Simulation summary

A nearest-neighbor In$_{Sn}$–Al$_{Sn}$ pair in tetragonal rutile SnO$_2$ (charge -1, spin 1/2, about Cs symmetry, nucleus: Sn with 6 O at 2.01 to 2.18 Å, 2.18 Å from the atom with the most spin) was studied in r2SCAN on HSE06 geometries (remark: the isotropic part lacks core polarization), where its Fermi contact term of the ¹¹⁹Sn hyperfine interaction equals 138 MHz and its A$_{dip}$(¹¹⁹Sn) (A∥ = A$_{iso}$ + 2A_dip) equals 6.69 MHz.